Simulation summary

the gas-phase dissociative electron attachment e⁻ + Rh(acac)(chd) → Rh(chd) + acac⁻ (acac: acetylacetonato, chd: 1,3-cyclohexadiene) was studied in ωB97M-V//ωB97X-D3(BJ) (remark: not checked against measurements), where its 0 K thermochemical threshold energy equals 1.70 eV.

Within r²SCAN with semicore states, a Zn atom (bonded to 5 O at 1.93 to 2.24 Å) in amorphous In-Ga-Zn oxide (In:Ga:Zn = 1:1:2) (defect-free, quenched sample 4) (remark: such values missed their lab check; a learned potential made the glass) is found to have a C_Q(⁶⁷Zn) of 35.1 MHz.

B impurity at the coincidence-matched Cu(111)/Ta(110) (bcc) heterointerface (Γ = 1/0.78 atoms/nm², 14:10 interface supercell, twisted by 10.2°, Ta lattice strained 3.1% and -2.7%) was studied in r²SCAN (remark: not checked against measurements; an idealized interface, with no sites tried inside the Ta; the conductor would break within itself first), where its surface segregation energy of an interstitial solute from bulk Cu onto the Cu fracture surface (< 0 when bound) equals -0.34 eV.

Within rev-vdW-DF2, the elementary step CHCHCHCHCHCH* + * → CHCHCHCH* + C2H2* on Mo(110) (remark: not checked against measurements) is found to have a reaction energy at infinite separation of the adsorbed species of -1.05 eV.